Calculated properties

formula & space group & case & theory & remark & result & experiment \\
\hline
Ba$_{2}$CaAl$_{2}$P$_{4}$ & C2/m & - & r²SCAN+D4 & doubtful & static relative permittivity 16.2 & - \\
HfTiN(11$\bar{2}$0) slab & P3m1 & film thickness 6.2 Å & HSEsol & - & DOS within ~0.2 eV of E$_{F}$ 0.523 states/eV per atom & - \\
half-Heusler TiRhSb & F-43m & (110) surface, 8.6 Å film & PET-MAD-S 1.6 (machine-learned potential) & - & surface energy σ 1.77 J/m^2 & - \\
Ag$_{2}$SnAsSe$_{4}$ & P1 & neutral V$_{Se}$ defect (next to 3 Ag, 1 As and 2 Sn), 32-atom simulation cell, with respect to the elemental phases & DFT-r2SCAN & - & ΔE$_{f}$ 0.77 eV & - \\
Sn2GeSi & Cm & neutral Sn vacancy (next to 3 Ge and 1 Sn), 24-atom cell, from the pure elements & DFT-HSE06 & doubtful: it includes the strain energy of another functional's geometry & ΔE$_{f}$ 2.73 eV & - \\
Sb$_{2}$S$_{3}$ & - & freestanding sheet & DFT (LDA) & - & CBM depth below vacuum 4.51 eV & - \\
InGa4P2N2Sb & Imm2 & - & DFT-PBEsol & - & DOS within ~0.4 eV of E$_{F}$ 0.171 states/eV per atom & - \\
Cd4Hg3SeTe6 & P1 & neutral Te vacancy (site 3 of 6), 28-atom cell & DFT-HSE06 & - & calculated maximum gap around the Fermi energy 1.288 eV; calculated highest occupied to lowest unoccupied eigenvalue gap 1.288 eV & - \\
rock-salt KCl & - & - & DFT-PBEsol & - & static relative permittivity 5.2 & static permittivity 4.68 (face-centered cubic, at 1 MHz) \\
MgHfO3 & R-3 & - & DFT-HSE06 & - & calculated VBM–CBM gap 6.77 eV & - \\
ordered In$_{0.75}$Ga$_{0.25}$Se$_{0.5}$S$_{0.5}$ & P3m1 & Sn$_{In}$ defect (site 4 of 6), 1 of 18 replaced & rVV10 & doubtful & total magnetic moment per cell 0.333 Bohr magnetons; max. atomic spin moment m$_{s}$ 0.041 Bohr magnetons & - \\
Ag$_{3}$CuCo$_{2}$Sn$_{2}$ & R$\bar{3}$m & - & DFT-r2SCAN & - & DOS within ~0.4 eV of E$_{F}$ 0.459 states/eV per atom & - \\